Simulation summary

In2GaP2As (No. 8), (010) facet, 10.2 Å slab; LDA; electron affinity χ 4.15 eV
discandium carbide (No. 164), Pt substituting for Sc (PtSc), on 1 of 18 sublattice sites; r2SCAN; unit cell dimension a 3.304 angstrom; c-axis length 5.598 angstrom; mean distance between the dopant and its 3 nearest neighbours 2.235 angstrom; relative change in volume per atom -2.233 %
ZnCrPO5 (No. 2), neutral Li interstitial (Li_i), 32-atom supercell, referenced to the pure elements; r2SCAN+rVV10 (remark: doubtful: it includes the strain energy of another functional's geometry); ΔEf -1.11 eV
Fe4Ni5 (No. 139), (100) facet, 7.5 Å slab; PBEsol; computed band-gap energy 0.00 eV
Hf2TaSe4Te2 (P3m1), neutral Se vacancy (site 3 of 4), 36-atom cell, from the pure elements; r2SCAN (remark: doubtful: it includes the strain energy of another functional's geometry); ΔEf 3.99 eV
YTi2Co3 (P4/mmm); optB86b-vdW; DOS within ~0.2 eV of EF 0.900 states/eV per atom
In3NP2 (No. 8); HISS; computed largest energy gap near the Fermi level 0.585 eV; computed E_gap (HOMO-LUMO) 0.585 eV
RhCo (No. 141); PET-OMat-S (machine-learned potential); lowest optical-branch frequency at the BZ center (negative for an imaginary mode) 170.7 cm^-1
Ga3AlN2As2 (P3m1), Si substituting for As (next to 1 Al and 3 Ga), 1 in 8; PBEsol+D3(BJ) (remark: doubtful: it includes the strain energy of another functional's geometry); energy of substitution 0.80 eV
La6NiSn2 (No. 225); PET-OMat-S (machine-learned potential) (remark: without LO-TO splitting); top zone-centre optical mode 169 cm^-1
B4PAsSb2 (No. 121); r2SCAN; unit cell dimension a 4.947 angstrom; c-axis length 9.973 angstrom
LiZrRhPb (F-43m); PBEsol+DMFT; largest long-lived d-shell local moment in the paramagnetic state 0.000 μB; largest instantaneous d-electron local moment 1.186 μB
MgSc2Ge2 (P4/mbm); PBEsol; compression modulus 86 GPa
ordered IrI0.5Br2.5 (No. 1); rev-vdW-DF2; computed band-gap energy 1.24 eV
stannite Cu2ZnGeS4 (I-42m), Cr substituting for Cu, 1 in 10; PET-OMat-S (machine-learned potential); energy of substitution 0.79 eV
Ta7V6 (R-3m), (10-11) surface, 12.9 Å film; HSE12 (remark: doubtful: it includes the strain energy of another functional's geometry); surface energy 2.95 J/m2
CdZn5SSe5 (No. 8), neutral Se vacancy (VSe) (site 2 of 5), 36-site supercell; HSE06; computed largest energy gap near the Fermi level 2.128 eV; computed E_gap (HOMO-LUMO) 2.128 eV
Cs2PdH4 (No. 136), (100) facet, 9.2 Å slab; PBEsol; surface energy 0.18 J/m2
ordered Hg0.75Cd0.25Te (No. 7); PBEsol; volume 34.5 Å3/atom
CaMg3O8 (No. 148); HSE06; ΔHf -1.82 eV/atom
IrCo5 (No. 8), (010) facet, 6.4 Å slab; HSE06; magnetic moment 1.78 μB per atom
LuAlSi (No. 63), neutral Lu on the Al site (LuAl), 36-atom supercell, referenced to the pure elements; PBEsol; ΔEf 0.84 eV
Mn3Ir (Pm-3m), (111) surface, 6.2 Å film; HSE06 (remark: doubtful: the run may have ended in a false, metastable or unconverged electronic or spin state); magnetic moment 1.87 μB per atom
ZrTiSi2Te2 (No. 99); PBEsol; compression modulus 81 GPa
Ga2PbBr6 (R3); rev-vdW-DF2; C44 4.38 GPa; Hill-averaged Poisson ratio 0.279; mh* (harmonic average over directions) 1.138 m0
B20 TcSi, Pb substituting for Si (PbSi), on 1 of 16 sublattice sites; r2SCAN-L (remark: doubtful: it includes the strain energy of another functional's geometry); energy of substitution 3.42 eV
Mg2HfZn3 (No. 123); r2SCAN; computed band-gap energy 0.00 eV
niobium hemicarbide (No. 164), (10-10) facet, 10.8 Å slab; PBEsol; mean nearest-neighbor separation 2.145 angstrom; distance between the top and bottom atomic planes of the slab 9.382 angstrom; minimum interatomic distance 2.088 angstrom
MoWPt4Si6 (Pm); MS0; volume 14.5 Å3/atom
Pt7In (Fm-3m), Hg substituting for In, 1 in 4; OFR2 (remark: doubtful: it includes the strain energy of another functional's geometry); energy of substitution 1.52 eV
Rb2Na2Mg3CdBi4 (Fmm2); r2SCAN; CBM effective mass 0.06 m0
SnGeSe4, sheet; WC; VBM depth below vacuum 5.86 eV